DFT (r2SCAN) predicts that CaSbF5 (C2/c) has a mean Bader basin volume V_Bader of Ca of 12.2 Å3, a mean Bader basin volume V_Bader of Sb of 16.3 Å3 and a mean Bader basin volume V_Bader of F of 18.0 Å3. DFT (r2SCAN) gives Y2Cu7Al12 (P-3) a mean Bader basin volume V_Bader of Y of 15.9 Å3, a mean Bader basin volume V_Bader of Cu of 25.6 Å3 and a mean Bader basin volume V_Bader of Al of 10.3 Å3. r2SCAN+U gives Ca2Co3O8 (P63mc) a mean Bader basin volume V_Bader of Ca of 12.7 Å3, a mean Bader basin volume V_Bader of Co of 7.0 Å3 and a mean Bader basin volume V_Bader of O of 13.0 Å3. DFT (r2SCAN) gives Y6AmO12 (R-3) a mean Bader basin volume V_Bader of Y of 12.5 Å3, a mean Bader basin volume V_Bader of Am of 13.9 Å3 and a mean Bader basin volume V_Bader of O of 14.7 Å3. r2SCAN+U gives RbNpF6 (R-3) a mean Bader basin volume V_Bader of Rb of 25.7 Å3, a mean Bader basin volume V_Bader of Np of 14.9 Å3 and a mean Bader basin volume V_Bader of F of 16.1 Å3. DFT (r2SCAN) gives SrAu9Zn2 (I41/amd) a mean Bader basin volume V_Bader of Sr of 18.9 Å3, a mean Bader basin volume V_Bader of Au of 20.5 Å3 and a mean Bader basin volume V_Bader of Zn of 11.7 Å3. DFT (r2SCAN) predicts that MgAg2Ga3 (Cmmm) has a mean Bader basin volume V_Bader of Mg of 6.3 Å3, a mean Bader basin volume V_Bader of Ag of 21.1 Å3 and a mean Bader basin volume V_Bader of Ga of 19.2 Å3. DFT (r2SCAN) gives Hf3Cu4 (I4/mmm) a mean Bader basin volume V_Bader of Hf of 16.0 Å3 and a mean Bader basin volume V_Bader of Cu of 15.5 Å3. r2SCAN+U gives Li4MnSi2O7 (Cc) a mean Bader basin volume V_Bader of Li of 3.1 Å3, a mean Bader basin volume V_Bader of Mn of 11.9 Å3, a mean Bader basin volume V_Bader of Si of 2.8 Å3 and a mean Bader basin volume V_Bader of O of 16.3 Å3. DFT (r2SCAN) predicts that GdCo3 (R-3m) has a mean Bader basin volume V_Bader of Gd of 16.5 Å3 and a mean Bader basin volume V_Bader of Co of 14.3 Å3. DFT (r2SCAN) gives CaScAlSiO6 (P21/c) a mean Bader basin volume V_Bader of Ca of 11.8 Å3, a mean Bader basin volume V_Bader of Sc of 8.3 Å3, a mean Bader basin volume V_Bader of Al of 3.5 Å3, a mean Bader basin volume V_Bader of Si of 2.8 Å3 and a mean Bader basin volume V_Bader of O of 15.1 Å3. r2SCAN+rVV10 predicts that Ca3MgBr6Cl2 (C2/m) has a mean Bader basin volume V_Bader of Ca of 13.5 Å3, a mean Bader basin volume V_Bader of Mg of 6.0 Å3, a mean Bader basin volume V_Bader of Br of 39.0 Å3 and a mean Bader basin volume V_Bader of Cl of 34.7 Å3. r2SCAN+U predicts that Ba2LaFeO6 (Fm-3m) has a mean Bader basin volume V_Bader of Ba of 22.9 Å3, a mean Bader basin volume V_Bader of La of 16.8 Å3, a mean Bader basin volume V_Bader of Fe of 6.3 Å3 and a mean Bader basin volume V_Bader of O of 13.3 Å3. DFT (r2SCAN) predicts that CaPdPt2Si2 (P-3m1) has a mean Bader basin volume V_Bader of Ca of 13.6 Å3, a mean Bader basin volume V_Bader of Pd of 15.0 Å3, a mean Bader basin volume V_Bader of Pt of 25.2 Å3 and a mean Bader basin volume V_Bader of Si of 12.8 Å3. r2SCAN+rVV10 predicts that Ba3Au4Bi4 (Immm) has a mean Bader basin volume V_Bader of Ba of 29.1 Å3, a mean Bader basin volume V_Bader of Au of 30.2 Å3 and a mean Bader basin volume V_Bader of Bi of 33.7 Å3. r2SCAN+rVV10 gives Na2Mg(SO4)2·16H2O (P-1) a mean Bader basin volume V_Bader of Na of 8.4 Å3, a mean Bader basin volume V_Bader of Mg of 4.6 Å3, a mean Bader basin volume V_Bader of H of 1.9 Å3, a mean Bader basin volume V_Bader of S of 3.6 Å3 and a mean Bader basin volume V_Bader of O of 18.6 Å3.